{"formula": "BaBi5", "sg": "Cmmm", "xc": "r2SCAN+rVV10", "mean atomic volume [Å³/atom]": 33.6}